Simulation summary

According to r²SCAN + spin-orbit coupling, Al3Bi5Br12 (R-3c, #167) has a valence-band spin splitting of 0.00 meV, a valence-band spin-splitting constant of 0.00 eV Å, a CB spin splitting of 0.00 meV and a linear spin-splitting coefficient of the conduction band of 0.00 eV Å.
According to r²SCAN + spin-orbit coupling, Na4ZnAs2 (R-3m) has a valence-band spin splitting of 0.00 meV, a valence-band spin-splitting constant of 0.00 eV Å, a CB spin splitting of 0.00 meV and a linear spin-splitting coefficient of the conduction band of 0.00 eV Å.
According to r²SCAN + spin-orbit coupling, C14H11O4Rb (C2/c) has a valence-band spin splitting of 0.00 meV, a valence-band spin-splitting constant of 0.00 eV Å, a CB spin splitting of 0.00 meV and a linear spin-splitting coefficient of the conduction band of 0.00 eV Å.
According to r²SCAN + spin-orbit coupling, CsZnInCl4 (P21/m) has a valence-band spin splitting of 0.00 meV, a valence-band spin-splitting constant of 0.00 eV Å, a CB spin splitting of 0.00 meV and a linear spin-splitting coefficient of the conduction band of 0.00 eV Å.
According to r²SCAN + spin-orbit coupling, Ca2Cs3PaTe6 (C2/m, #12) has a valence-band spin splitting of 0.00 meV, a valence-band spin-splitting constant of 0.00 eV Å, a CB spin splitting of 0.00 meV and a linear spin-splitting coefficient of the conduction band of 0.00 eV Å.
At the r²SCAN + spin-orbit coupling level, CaCl12Cs4Sn3 (Im-3m, #229) shows a valence-band spin splitting of 0.00 meV, a valence-band spin-splitting constant of 0.00 eV Å, a conduction-band spin-orbit splitting ΔSO of 0.42 eV, a CB spin splitting of 0.00 meV and a linear spin-splitting coefficient of the conduction band of 0.00 eV Å.
According to r²SCAN + spin-orbit coupling, Cs(NH3)2Cl (C2/c) has a valence-band spin splitting of 0.00 meV, a valence-band spin-splitting constant of 0.00 eV Å, a CB spin splitting of 0.00 meV and a linear spin-splitting coefficient of the conduction band of 0.00 eV Å.
At the r²SCAN + spin-orbit coupling level, CdO6Ra2W (Fm-3m, #225) shows a valence-band spin splitting of 0.00 meV, a valence-band spin-splitting constant of 0.00 eV Å, a CB spin splitting of 0.00 meV and a linear spin-splitting coefficient of the conduction band of 0.00 eV Å.
At the r²SCAN + spin-orbit coupling level, Cl7CsK2Sr2 (C2/m, #12) shows a valence-band spin splitting of 0.00 meV, a valence-band spin-splitting constant of 0.00 eV Å, a CB spin splitting of 0.00 meV and a linear spin-splitting coefficient of the conduction band of 0.00 eV Å.
According to r²SCAN + spin-orbit coupling, C12H11BrO4S (P-1, #2) has a valence-band spin splitting of 0.00 meV, a valence-band spin-splitting constant of 0.00 eV Å, a CB spin splitting of 0.00 meV and a linear spin-splitting coefficient of the conduction band of 0.00 eV Å.
According to r²SCAN + spin-orbit coupling, Ge2K3LuO7 (P63/mmc, #194) has a valence-band spin splitting of 0.00 meV, a valence-band spin-splitting constant of 0.00 eV Å, a CB spin splitting of 0.00 meV and a linear spin-splitting coefficient of the conduction band of 0.00 eV Å.
At the r²SCAN + spin-orbit coupling level, Sb2Si (Pbam, #55) shows a valence-band spin splitting of 0.00 meV, a valence-band spin-splitting constant of 0.00 eV Å, a CB spin splitting of 0.00 meV and a linear spin-splitting coefficient of the conduction band of 0.00 eV Å.